DFT-PBE gives Na$_{3}$BiO$_{3}$ (space group R-3) an average volume per atom of 20.4 Å³/atom.